Computed values

Compound  Case  Method  Remark  Result
a-In–Ga–Zn–O with cation ratio In:Ga:Zn = 3:1:1  O atom (bonded to 2 In and 2 Zn; 2.56 Å from the defect) at interstitial H (charge -1; as H on metal; nearest metals In at 1.9 Å, In at 1.9 Å, Ga at 2.7 Å, Zn at 3.0 Å and Zn at 3.0 Å)  DFT (r2SCAN)  such values missed their lab check; a learned potential made the glass; usually not the lowest form at this charge; includes a lasting rearrangement of the glass  ¹⁷O quadrupole coupling C_Q (eQV_zz/h) -2.19 MHz; electric-field-gradient (EFG) asymmetry η 0.88
a-Si₃N₄ with 4.3 NH₂/nm² and 4.3 NH/nm²  reaction N-H* + MoO2Cl2 → N-MoO2Cl* + HCl at a full inhibitor layer of pivalic acid (bound by tBuCOOH + NH2* → C5H9O2* + NH3; 3.4 per nm²), less one molecule per cell,, in-plane cell area 1.16 nm²  r2SCAN+rVV10  one patch of a glass that a learned potential made; the slab has a lower form  Bader net atomic charge of the reacting H at the saddle point 0.40 e; Bader net atomic charge of the reacting Mo at the saddle point 2.54 e; Bader net atomic charge of the reacting Cl at the saddle point -0.52 e